Simulation summary

gas-phase reaction BH2(vinyl) → BH + C2H4 by transition-state theory on ωB97M(2)//PBE0-D3(BJ) (remark: not checked against measurements; the saddle lies below the separated products) -> log10 of the high-pressure rate constant in s⁻¹ (200 °C) -25.3, log10 of the high-pressure rate constant in s⁻¹ (300 °C) -18.0, log10 of the high-pressure rate constant in s⁻¹ (400 °C) -12.9
one Mo atom on suspended graphene with a C mono-vacancy under 6% tensile biaxial strain by HSE06+rVV10 on r²SCAN+rVV10 geometries (remark: the same calculation in r2SCAN+rVV10 missed its lab check) -> binding energy (at its deepest site, against the free atom, positive if bound) 8.42 eV, energy relative to the free atom (at the transition state for passing through) -6.83 eV, energy relative to an adatom on the pristine sheet (at its deepest site) -7.49 eV, energy relative to an adatom on the pristine sheet (at the transition state for passing through) -5.90 eV
*BHCl2 → *BCl2 + *H over Ir(111) by rev-vdW-DF2 (remark: not checked against measurements) -> reaction energy (each species adsorbed separately) -0.67 eV
InGaZnO4 (indium gallium zinc oxide) (space group No. 10), Al incorporated on the Ga sublattice adjacent to an O vacancy defect, cations ordered, O site, first shell of 2 Ga + 2 Zn with mean distance 1.99 Å, m_tot = 1 μB at q = +1 and 0 μB at q = 0, metastable (not lowest-energy) state at q = +1 by DD-r²SCAN (remark: one charge is never the lowest (negative U); the pair isn't bound at some charges) -> mass-weighted displacement ΔQ between the charge states (+1/0) 4.89 amu^½ Å, largest displacement of an atom between the charge states (+1/0) 0.30 Å